DFT results

We ran ωB97M-V//ωB97X-D3(BJ) on OH⁻ formation via Fe atom loss upon electron attachment to gas-phase Fe(OH) (remark: not checked against measurements; a ground state's spin is unsure) and found that its thermochemical threshold energy at 0 K is 1.52 eV.
When thermal ALD of PtSi on Si-terminated PtSi(011) (b < a < c setting) using Pt(acac)2 followed by SiH2Cl2 (doses: 10 Pa for 2 s then 100 Pa for 10 s, with 5 s purges, acac: acetylacetonate) is calculated with a mean-field microkinetic model on r2SCAN+rVV10//rev-vdW-DF2 (worse than guessing on published processes) (remark: this model missed its lab check; the model has no sink for the precursor's carbon, so any that stays limits growth; some by-products' volatility is assumed; saturation is unsure, as dense layers rebuild the surface; no growth of PtSi, with solid SiO2 favoured; that may be false, as this functional puts deposition too far uphill), the net Pt growth per cycle (100 °C) is 0.00 atoms/nm², the net Si growth per cycle (100 °C) is 0.00 atoms/nm², the net Pt growth per cycle (200 °C) is 0.00 atoms/nm², the net Si growth per cycle (200 °C) is 0.00 atoms/nm², the net Pt growth per cycle (300 °C) is 0.00 atoms/nm² and the net Si growth per cycle (300 °C) is 0.00 atoms/nm².
We ran HSE06 hybrid DFT on Pd_S point defect in suspended monolayer 2H-WS2 (remark: a charge is only barely stable; such values missed their lab check) and found that its transition level above valence band (0/-1) is 2.36 eV, its transition level below conduction band (0/-1) is 0.01 eV and its transition level relative to the vacuum level (0/-1) is -3.76 eV.
When an O atom (bonded to 4 In; 3.91 Å from the defect) at an O vacancy (charge 0; the missing O was bonded to 1 In and 2 Ga; nearest metals Ga at 1.4 Å, In at 1.9 Å, Ga at 2.0 Å, In at 3.5 Å and In at 3.6 Å) in amorphous indium gallium zinc oxide with an atomic ratio of In:Ga:Zn = 4:1:1 is calculated with HSE06 on r2SCAN geometries (remark: such values missed their lab check; a learned potential made the glass), the quadrupole coupling C_Q of ¹⁷O is -1.85 MHz.
We ran PBEsol ΔSCF on r2SCAN+rVV10 geometries on a surface Co atom (bonded to H and 9 Co; level with the adsorbate-free surface's top heavy atom; one of 4 alike) beside reacted SiH3(NiPr2) (split into C6H15NSi (on Co) and 2 × H (on Co)) on uncovered (0001) face of cobalt (adsorbate coverage of 1.19 per nm²) (remark: its lab check passed, but had no case like this; its calibration, in a metal, may not carry over; other products may be lower; about the mean of a spin-split line) and found that its core-level Co 2p3/2 binding energy (from the Fermi level, calibrated to one measured line) is 778.23 eV.
We ran rev-vdW-DF2 on Al(CH3)3 adsorbed on Al-terminated θ-CuAl2(001) precovered with 2.2 hfac per nm² (1.83 nm² cell, hfac: hexafluoroacetylacetonate) (remark: the layer rearranges into a lower form than its reference; the search may have missed a lower arrangement of the layer) and found that its shortest bond from adsorbate C to surface Al is 2.54 Å and its longest Al-C bond length within the adsorbate is 2.02 Å.
We ran HSE06 (relaxed in HSE06) on Cl interstitial in amorphous In-Ga-Zn-O (In:Ga:Zn = 1:4:1) (at a site where it rests at charge -1 as a chloride ion, with Cl bonded to In at 2.53 Å, In at 2.56 Å, Ga at 2.66 Å, Fermi level at the conduction band minimum, against ½Cl2) (remark: a learned potential made the glass; not checked against measurements; one site in one model) and found that its formation energy (charge -1) is -0.77 eV.
When the gas-phase dissociative ionization e⁻ + AlCl(NHMe) → Al(NHMe) + Cl⁺ + 2 e⁻ is calculated with ωB97M-V//ωB97X-D3(BJ) (remark: not checked against measurements), the thermochemical threshold energy at 0 K is 16.20 eV.
When hexafluorobutadiene adsorbed on Si(111), with one H on each top Si atom (molecularly adsorbed at 0.87 per nm²) is calculated with r2SCAN+rVV10, the deformation energy of the surface is 0.00 eV, the deformation energy of the adsorbate is 0.00 eV, the interaction energy of the deformed adsorbate and surface is -0.30 eV and the nonlocal dispersion term of the adsorption energy is -0.23 eV.
We ran ωB97X-D3(BJ) on gaseous Ta(SH)3⁺ (doublet, cation of: tris(sulfanyl)tantalum) and found that its Ta-S distance (center to ligand) is 2.289 Å and its S-Ta-S angle is 120 degrees.
When an O atom (in C5H8O2; bonded to C, and to Si of the surface; accepting an H bond from O) of reacted acetylacetone (enol) (turned into C6H11O2 (with CH3 from the slab, on Si)) on α-cristobalite SiO2(101) with 2.4 OSiMe3 and 2.4 OH per nm² (coverage 0.61 per nm²) is calculated with r2SCAN on r2SCAN+rVV10 geometries (remark: one of several forms of this termination; other products may be lower), the Bader charge of O (ground state) is -1.40 e, the Bader charge of O (with the core hole, counting its charge) is -0.81 e and the adsorbate's gain of Bader electrons with the core hole (which overstates the charge transfer) is 0.30.
We ran rev-vdW-DF2//r2SCAN+rVV10 on the reaction GeH4(g) → GeH3* + H* (dissociative adsorption) at the two atoms of one dimer (bare Ge and bare Ge) on otherwise Cl-covered Ge(001)-2×1 (2.56 nm² cell) (remark: r2SCAN+rVV10 missed its lab check on barriers) and found that its activation barrier (from the adsorbed state) is 1.07 eV and its transition-state energy (relative to the separated reactants) is 0.48 eV.
We ran ωB97M-V/SMD//B3LYP-D4 on aqueous Si–Si bond cleavage in Si(SiH3)F2-SiH3 (a cluster model of silicon) by H2O with the assistance of HF (3 additional explicit H₂O, etchant at 1 mol L⁻¹, associative reaction path) (remark: this method missed its lab check) and found that its gas-phase electronic part of the Gibbs energy barrier at 25 °C is 85.8 kJ/mol, its continuum solvation part of the Gibbs energy barrier at 25 °C is -48.1 kJ/mol, its zero-point part of the Gibbs energy barrier at 25 °C is 2.9 kJ/mol, its thermal enthalpy part of the Gibbs energy barrier at 25 °C is -1.4 kJ/mol and its entropic (-TΔS) part of the Gibbs energy barrier at 25 °C is 56.3 kJ/mol.
When the reaction 2 Ru(CO)5(g) + Si3H8(g) → Ru2Si3(s) + 10 CO(g) + 4 H2(g) is calculated with ωB97M-V with measured sublimation enthalpies and rev-vdW-DF2's formation energy of the solid (remark: this method missed its lab check), the reaction enthalpy at 298 K is -0.96 eV.
When gaseous BMe(OEt)⁻ (singlet, anion of: ethoxo(methyl)boron) is calculated with ωB97X-D3(BJ), the Hirshfeld charge on the B atom is -0.37 e, the Hirshfeld charge on the methyl ligand is -0.29 e and the Hirshfeld charge on the ethoxo ligand is -0.34 e.
We ran PBE0-D3(BJ)//ωB97X-D3(BJ) on the gas-phase dissociative electron attachment e⁻ + In(O)H → InO⁻ + H (remark: not checked against measurements) and found that its thermochemical threshold energy at 0 K is 0.26 eV.
We ran scalar-relativistic r2SCAN on a neutral Al atom interacting with a neutral As atom in vacuum (ΔE = E_pair − ΣE_atom, lowest electronic state identified) (remark: not checked against measurements) and found that its interaction energy (0.5 Å apart) is 862.6 eV, its interaction energy (0.6 Å apart) is 500.2 eV, its interaction energy (0.7 Å apart) is 288.0 eV, its interaction energy (0.8 Å apart) is 170.6 eV, its interaction energy (0.9 Å apart) is 105.8 eV and its interaction energy (1 Å apart) is 68.39 eV.
We ran RPBE on rescaled r2SCAN geometries on TiSi2 (space group Cmcm) (remark: not checked against measurements) and found that its bulk ballistic conductance per area at 300 K (along [100]) is 0.357 ×10¹⁵ S/m².
We ran ωB97M-V//ωB97X-D3(BJ) on the gas-phase dissociation Me-amd⁻ → CH3NC(CH3)NCH2⁻ + H (parent molecule: the neutral radical of the N,N'-dimethylacetamidinato ligand) (remark: not checked against measurements) and found that its dissociation energy at 0 K is 3.30 eV.
When Ar in an interstitial position in rutile titanium dioxide (optimal growth conditions for doping, Ar at 0 eV on a chemical-potential scale where the pure element is 0) is calculated with r2SCAN with HSE06 band edges (remark: a lower state may be missing; not checked against measurements), the formation energy with Fermi level at valence band top (charge +1) is 5.93 eV and the formation energy with Fermi level at valence band top (charge 0) is 6.86 eV.
We ran r2SCAN meta-GGA on an In atom (bonded to 5 O; 2.73 Å from the defect) at interstitial H (charge +1; as a hydroxyl; nearest metals In at 2.6 Å, Zn at 2.6 Å, In at 2.6 Å, In at 2.6 Å and In at 2.7 Å) in amorphous indium gallium zinc oxide with an atomic ratio of In:Ga:Zn = 5:1:3 (remark: not checked against measurements; a learned potential made the glass; without the cell's charged background, about 0.2 eV higher per unit of positive charge; with the core hole its sign may differ) and found that its initial-state In 1s binding-energy shift (relative to its element's mean in the defect-free film) is 0.07 eV and its initial-state In 1s binding-energy shift (relative to the same atom without the defect) is 0.02 eV.
When Al(CH3)2F* dissociation into Al(CH3)F* and CH3* on Mo(321) is calculated with harmonic transition-state theory on optB88-vdW//rev-vdW-DF2 (remark: the same calculation in rev-vdW-DF2 missed its lab check on barriers), the log10 of the forward rate constant in s⁻¹ (200 °C) is 13.0, the log10 of the forward rate constant in s⁻¹ (300 °C) is 13.1, the log10 of the forward rate constant in s⁻¹ (400 °C) is 13.1, the log10 of the backward rate constant in s⁻¹ (300 °C, per site at unit coverages) is 6.8 and the log10 of the reaction probability per collision from the gas (300 °C) is 0.0.
We ran PBE0-D3(BJ)//ωB97X-D3(BJ) on gaseous InMe2(OCH2CF3) (name: dimethyl(2,2,2-trifluoroethoxo)indium) (remark: not checked against measurements) and found that its vertical ionization energy is 9.20 eV, its adiabatic ionization energy is 8.52 eV, its adiabatic electron affinity is 0.79 eV and its anion vertical detachment energy is 1.78 eV.
We ran r2SCAN meta-GGA on a twofold-coordinated N with a dangling bond (bonded to two Si) near Si3N4/GaN interfaces on polar GaN faces (1.8 Å into the amorphous Si3N4 from interface 2, the N face, (000-1), of GaN against Si3N4, total charge +1, reaction: among the atoms of N-H + H on an anion, a step that breaks N-H, N-Si and N-H and forms N-H, N-Si and N-H) (remark: one path at one site in one model; not checked against measurements) and found that its reaction energy (final less initial state) is -0.99 eV.